Computed values

We ran r2SCAN on cubic Zr₃ZnC (Pm-3m, cubic) and found that its mean density of states in a window of roughly ±0.2 eV centred on EF is 0.465 states/eV per atom, its free-carrier plasma energy averaged over all directions is 3.870 eV and its orientation-averaged ρλ product is 15.83 10⁻¹⁶ Ω m².

When tetragonal HfRu₂Cd (P4/mmm, tetragonal) is calculated with mBEEF, the mean density of states in a window of roughly ±0.2 eV centred on EF is 0.692 states/eV per atom, the ⟨vF⟩ is 4.025 10⁵ m/s, the DOS spin polarization near EF is -23.57 % and the largest local magnetic moment (spin contribution) is 0.418 μB.

We ran HSE03 on trigonal Pd₂Zn₃ (P-3m1, trigonal) and found that its mean density of states in a window of roughly ±0.2 eV centred on EF is 0.301 states/eV per atom.

We ran MS2 on tetragonal TlGe₂Sb (I-42d, tetragonal) and found that its mean density of states in a window of roughly ±0.2 eV centred on EF is 0.103 states/eV per atom.